{"formula": "tetragonal BaSrCa₂Au", "sg": "P4/mmm, tetragonal", "xc": "DFT (r2SCAN)", "mean atomic volume [A^3/atom]": 43.7}
{"formula": "rhombohedral NaTl₂VBr₆", "sg": "R-3, rhombohedral", "xc": "r2SCAN+U+rVV10", "Br quadrupolar coupling magnitude [MHz]": 133, "highest Br NQR frequency [MHz]": 67.0}
{"formula": "Cu2ZnSiTeS3", "sg": "Cm", "xc": "DFT (r2SCAN)", "first-order pressure coefficient of the electronic gap [meV/GPa]": 45.4, "calculated change in band gap per unit volumetric strain [eV]": -3.46, "calculated change in the smallest direct energy gap per unit volumetric strain [eV]": -3.58, "hydrostatic bulk modulus [GPa]": 76.3}
{"formula": "tetragonal Li₂S₂", "sg": "P4₂/mnm, tetragonal", "xc": "DFT (r2SCAN)", "per-atom electron population of the occupied S(3p) states": 4.8, "occupied S 3p band center relative to the valence band maximum [eV]": -2.57}
{"formula": "inverse spinel NiCo₂O₄", "sg": "P4₁22, tetragonal", "xc": "r2SCAN+U", "formation energy from the elements [eV/atom]": -1.19}
{"formula": "hexagonal Zr₂CoGa₃", "sg": "P6₃/mmc, hexagonal", "xc": "DFT (r2SCAN)", "zz component of the Zr electric-field-gradient tensor in its principal axis system [×10²¹ V/m²]": 2.09, "quadrupole asymmetry parameter for zirconium": 0.00, "Zr quadrupolar coupling magnitude [MHz]": 8.90, "highest Zr NQR frequency [MHz]": 2.67, "zz component of the Co electric-field-gradient tensor in its principal axis system [×10²¹ V/m²]": 3.82, "quadrupole asymmetry parameter for cobalt": 0.00}
{"formula": "BaNiIn", "sg": "P21/m", "xc": "r2SCAN+rVV10", "unscreened free-carrier plasma energy ħω_p [eV]": 2.91, "unscreened plasma energy (minimum over polarisation directions) [eV]": 1.93, "energy of the lowest-lying plasmon [eV]": 9.74, "quasi-static Q_LSPR (−ε_1/ε_2) at 633 nm": 0.00, "solar absorptance of an opaque sample [%]": 46, "T_vis of a 10 nm film [%]": 33}
{"formula": "monoclinic Cs₄PuCl₇", "sg": "C2/m, monoclinic", "xc": "r2SCAN+rVV10 shifted to the HSE06 gap", "n at 589 nm along the indicatrix axis 20° from the crystallographic c axis": 1.57, "refractive index along the b axis at 589 nm": 1.58, "refractive index at 589 nm for light polarized at 34° to a": 1.58}
{"formula": "orthorhombic Sr₂Pt₃Ge₅", "sg": "Ibam, orthorhombic", "xc": "DFT (r2SCAN)", "average Bader volume per Sr atom [Å^3]": 17.7, "average Bader volume per Pt atom [Å^3]": 24.2, "average Bader volume per Ge atom [Å^3]": 18.1}
{"formula": "rhombohedral Sc₂Zn₁₆Ge", "sg": "R3m, rhombohedral", "xc": "DFT (r2SCAN)", "interband imaginary permittivity ε″ at 3 eV": 25, "interband imaginary permittivity ε″ at 5 eV": 5.3}
{"formula": "Ba4FeRh2O9", "sg": "P321", "xc": "r2SCAN+U", "formation energy from the elements [eV/atom]": -2.24}
{"formula": "Ca3Rh4Sn13", "sg": "Pm-3n", "xc": "DFT (r2SCAN)", "density of states at the Fermi energy [per eV per atom]": 0.48}
{"formula": "NbRhSb", "sg": "F-43m", "xc": "DFT (r2SCAN)", "stiffness coefficient c11 [GPa]": 224, "stiffness coefficient c12 [GPa]": 134, "stiffness coefficient c44 [GPa]": 46.8}
{"formula": "cubic CoNiCuGe", "sg": "F-43m, cubic", "xc": "DFT (r2SCAN)", "Drude plasma energy ħΩ_p [eV]": 4.89, "RMS Fermi velocity [×10⁵ m/s]": 5.78, "electrical resistivity times electron MFP [×10⁻¹⁶ Ω m²]": 12.1}
{"formula": "trigonal AgNbWO₆", "sg": "P-31c, trigonal", "xc": "r2SCAN shifted to the HSE06 gap", "zero-frequency electronic refractive index": 2.34, "ε_inf": 5.50, "real part of the complex refractive index at 589 nm": 2.49, "birefringence Δn at long wavelengths": 0.116, "optical birefringence at 589 nm": 0.105, "ν_d": 11}
{"formula": "NdPt5", "sg": "P6/mmm", "xc": "DFT (r2SCAN)", "per-atom electron population of the occupied Nd(5d) states": 2.0, "barycentre of the filled part of the Nd 5d band referenced to the Fermi energy [eV]": -3.33, "per-atom electron population of the occupied Pt(5d) states": 8.9, "barycentre of the filled part of the Pt 5d band referenced to the Fermi energy [eV]": -3.41}
{"formula": "monoclinic CrPdPt₃", "sg": "C2/m, monoclinic", "xc": "DFT (r2SCAN)", "Pd quadrupolar coupling magnitude [MHz]": 30.4, "highest Pd NQR frequency [MHz]": 8.99}
{"formula": "orthorhombic Mg₁₄NiCoO₁₆", "sg": "Pmmm, orthorhombic", "xc": "r2SCAN+U shifted to the HSE06 gap", "zero-frequency electronic refractive index": 1.74, "ε_inf": 3.03, "real part of the complex refractive index at 589 nm": 1.76, "birefringence Δn at long wavelengths": 0.018, "optical birefringence at 589 nm": 0.021, "ν_d": 52}
{"formula": "Cs2PaCl6", "sg": "Fm-3m", "xc": "r2SCAN+rVV10", "formation energy from the elements [eV/atom]": -2.42}
{"formula": "triclinic C₂₈H₁₈N₆", "sg": "P-1, triclinic", "xc": "r2SCAN+rVV10", "electron band mass [mₑ]": 1.20}
{"formula": "monoclinic Tl₂Ba₃I₈", "sg": "C2/m, monoclinic", "xc": "r2SCAN+rVV10", "formation energy from the elements [eV/atom]": -1.57}
{"formula": "orthorhombic HfVP", "sg": "Pnma, orthorhombic", "xc": "DFT (r2SCAN)", "ρλ along the worst axis [×10⁻¹⁶ Ω m²]": 26.8}
{"formula": "monoclinic Ca₆AsP₂Br₃", "sg": "C2/m, monoclinic", "xc": "r2SCAN + SOC", "r2SCAN-calculated gap including spin-orbit effects [eV]": 1.77}
{"formula": "monoclinic Ag₂PS₅", "sg": "Cm, monoclinic", "xc": "r2SCAN+rVV10", "remark": "metallic, and in good metals electrons carry most of the heat", "bulk/shear modulus ratio": 1.96, "speed of sound (longitudinal) [km s⁻¹]": 3.12, "transverse speed of sound [km s⁻¹]": 1.72, "mean sound velocity v_m [km s⁻¹]": 1.92, "Debye temperature T_D [K]": 204, "minimum lattice thermal conductivity [W/(m·K)]": 0.47}